With HSE12s, we obtain for the NiCu₅ (112̄0) surface [P3̄m1, #164] (d_slab = 5.0 Å) a net magnetization of 0.16 Bohr magnetons per atom.
Calculations on Rh substituting for Co in HfIrCoIn [F-43m] (1 in 8) with hybrid DFT (HSE06) yield a substitutional energy of -1.13 eV.
Calculations on neutral Nᵢ in MgHf₄Zr₅ [P4/mmm, #123] (40 atoms per supercell) with DFT (r2SCAN) yield a maximum host-atom displacement of 0.089 Å.
Calculations on a (100) film of Pd2In3 (about 11 Å thick, with Mg for the outermost In) with DFT-PBEsol yield an E_vac − EF of 3.78 eV.
With HISS, we obtain for the (100) facet of plutonium oxyfluoride (PuOF) [P4/nmm, #129] (d_slab = 5.9 Å) (remark: doubtful) a calculated VBM–CBM gap of 2.55 eV.
With DFT-PBEsol, we obtain for Mg4Zn3CdTe8 [C2] an electron band mass of 0.13 m0.
With DFT (r2SCAN), we obtain for In_Ga in Ta₂GaC MAX phase [P6₃/mmc, #194] (substitution level 1/8) a unit cell dimension a of 3.109 Å, a lattice constant c of 13.70 Å, a mean distance between the dopant and its 12 nearest neighbours of 2.996 Å and a ΔV/V (per-atom volumes) of 1.224 %.
With DD-RSH-CAM, we obtain for neutral V_Ga in Sr₃Ga₂As₄ [C2/c, #15] (36 atoms per supercell) a calculated widest band gap in the vicinity of the Fermi level of 0.570 eV, a calculated gap between the highest occupied and lowest unoccupied levels of 0.455 eV, a total magnetic moment per cell of 1 μ_B and a maximum site-projected spin moment of 0.319 μ_B.
With DFT (LDA), we obtain for neutral V_In (site 1 of 3) in Sc₄In₃AlN₈ [R3m, #160] (48 atoms per supercell) (remark: doubtful: the moment doesn't fit the electron count, so bands are partly filled on this k-mesh) a total magnetic moment per cell of 1.174 μ_B and a maximum site-projected spin moment of 0.315 μ_B.
With DFT (r2SCAN), we obtain for the Li₂HgSiSe₄ (100) surface [I4̄2m, #121] (d_slab = 5.7 Å) a surface formation energy of 0.49 J/m2.
Calculations on MgYRh [P6̄2m, #189] with hybrid DFT (HSE06) yield a density of electronic states g(E) within roughly 0.2 eV on either side of the Fermi level of 0.438 states/eV per atom.
Calculations on Cd_Sb (next to 6 Te) in GeSb₄STe₆ [P3̄m1, #164] (substitution level 1/16) with r2SCAN+rVV10 yield a unit cell dimension a of 4.196 Å, a lattice constant c of 23.69 Å, a mean distance between the dopant and its 6 nearest neighbours of 3.038 Å and a ΔV/V (per-atom volumes) of -1.162 %.